Calculated properties

We ran r2SCAN+U on tetragonal MnHfSnO$_6$ [P4$_2$nm] (at 600 K) and found that its 50% thermal conductivity accumulation frequency is 73 1/cm and its 90% thermal conductivity accumulation frequency is 213 1/cm. When rhombohedral CuGePS [R3m] (at 600 K) is calculated with r2SCAN meta-GGA, the lattice heat conductivity is 8.1 W/m-K, the k$_L$ (no isotope scattering) is 8.2 W/m-K, the lattice contribution to the thermal conductivity with 100 nm grains is 4.5 W/m-K, the phonon thermal diffusivity is 3.7 mm²/s, the volumetric heat capacity at constant volume is 2.15 MJ/(m³ K) and the heat-capacity-weighted anharmonic linewidth-to-frequency ratio in percent is 2.9. We ran HSE06+SOC on valence-band holes in Heusler YPd$_2$Sb and found that its S (600 K, doping 1e+18 cm⁻³) is -13 uV/K, its S (600 K, doping 1e+19 cm⁻³) is -13 uV/K, its S (600 K, doping 1e+20 cm⁻³) is -13 uV/K and its S (600 K, doping 1e+21 cm⁻³) is -5 uV/K. When tetragonal TiAl$_2$ [I4$_1$/amd] (at 600 K) is calculated with r2SCAN meta-GGA, the median free path of the heat carriers is 11 nm, the κ-weighted median phonon speed is 3.6 km s⁻¹ and the median phonon scattering time for heat-carrying modes is 4.0 ps.